At the r²SCAN+rVV10 level, orthorhombic Ba2MnS3 (Pnma) shows an avg. Bader vol. (Ba) of 26.5 Å^3, an avg. Bader vol. (Mn) of 13.6 Å^3 and an avg. Bader vol. (S) of 31.5 Å^3. According to r2SCAN meta-GGA, rhombohedral V2MoCo9 (R3m) has an avg. Bader vol. (V) of 9.1 Å^3, an avg. Bader vol. (Mo) of 12.5 Å^3 and an avg. Bader vol. (Co) of 11.2 Å^3. According to r2SCAN meta-GGA, orthorhombic Pd5Au6Sn (Immm) has an avg. Bader vol. (Pd) of 15.6 Å^3, an avg. Bader vol. (Au) of 17.8 Å^3 and an avg. Bader vol. (Sn) of 15.5 Å^3. According to r2SCAN meta-GGA, rhombohedral MgZr3Rh4 (R-3m) has an avg. Bader vol. (Mg) of 5.6 Å^3, an avg. Bader vol. (Zr) of 13.2 Å^3 and an avg. Bader vol. (Rh) of 23.0 Å^3. At the r2SCAN meta-GGA level, monoclinic K2Pt(CN)4I2 (P2_1/c) shows an avg. Bader vol. (K) of 21.7 Å^3, an avg. Bader vol. (Pt) of 15.7 Å^3, an avg. Bader vol. (C) of 10.4 Å^3, an avg. Bader vol. (N) of 22.6 Å^3 and an avg. Bader vol. (I) of 47.7 Å^3. At the r²SCAN+U+rVV10 level, monoclinic Rb3VBr6 (P2_1/c) shows an avg. Bader vol. (Rb) of 29.0 Å^3, an avg. Bader vol. (V) of 10.3 Å^3 and an avg. Bader vol. (Br) of 41.3 Å^3. At the r2SCAN meta-GGA level, monoclinic Ti2Nb4In3C3 (C2/c) shows an avg. Bader vol. (Ti) of 10.2 Å^3, an avg. Bader vol. (Nb) of 14.5 Å^3, an avg. Bader vol. (In) of 23.8 Å^3 and an avg. Bader vol. (C) of 12.1 Å^3. According to r2SCAN meta-GGA, Yb3Cu4Ge4 (Immm) has an avg. Bader vol. (Yb) of 15.4 Å^3, an avg. Bader vol. (Cu) of 14.8 Å^3 and an avg. Bader vol. (Ge) of 21.5 Å^3. According to r2SCAN meta-GGA, cubic RhPdCuSb (F-43m) has an avg. Bader vol. (Rh) of 16.5 Å^3, an avg. Bader vol. (Pd) of 15.9 Å^3, an avg. Bader vol. (Cu) of 11.4 Å^3 and an avg. Bader vol. (Sb) of 16.8 Å^3. According to r2SCAN meta-GGA, half-Heusler TaCoSn has an avg. Bader vol. (Ta) of 15.9 Å^3, an avg. Bader vol. (Co) of 15.5 Å^3 and an avg. Bader vol. (Sn) of 20.4 Å^3. At the r²SCAN+rVV10 level, monoclinic SrAsSe3 (P2_1/c) shows an avg. Bader vol. (Sr) of 19.8 Å^3, an avg. Bader vol. (As) of 17.8 Å^3 and an avg. Bader vol. (Se) of 33.9 Å^3. According to r2SCAN meta-GGA, cubic ScZrFeRu (F-43m) has an avg. Bader vol. (Sc) of 10.0 Å^3, an avg. Bader vol. (Zr) of 13.7 Å^3, an avg. Bader vol. (Fe) of 17.5 Å^3 and an avg. Bader vol. (Ru) of 23.1 Å^3. At the r2SCAN meta-GGA level, monoclinic CaY2IrO6 (P2_1/c) shows an avg. Bader vol. (Y) of 12.7 Å^3, an avg. Bader vol. (Ca) of 10.7 Å^3, an avg. Bader vol. (Ir) of 12.2 Å^3 and an avg. Bader vol. (O) of 13.0 Å^3. At the r2SCAN meta-GGA level, triclinic Fe4Ni5Rh2 (P-1) shows an avg. Bader vol. (Fe) of 10.6 Å^3, an avg. Bader vol. (Ni) of 11.4 Å^3 and an avg. Bader vol. (Rh) of 15.3 Å^3. According to r2SCAN meta-GGA, hexagonal YbRe2 (P6_3/mmc) has an avg. Bader vol. (Yb) of 14.1 Å^3 and an avg. Bader vol. (Re) of 20.0 Å^3. At the r²SCAN+U level, monoclinic V(PO4)Cl (C2/c) shows an avg. Bader vol. (V) of 7.3 Å^3, an avg. Bader vol. (P) of 2.8 Å^3, an avg. Bader vol. (O) of 15.1 Å^3 and an avg. Bader vol. (Cl) of 24.9 Å^3.